Simulation summary

HSE06 gives a neutral missing Ca atom (VCa) in Bi6CaSr [P4/mmm, tetragonal] (relative to the pure elements, supercell of 32 atoms) (remark: doubtful: it includes the strain energy of another functional's geometry) an E_f of 2.04 eV. PET-MAD-S 1.6 (machine-learned potential) predicts that the (11-20) surface plane of B4PAs2Sb [R3m, rhombohedral] (film thickness 8.5 Å) has a surface energy per unit area of 1.42 J/m².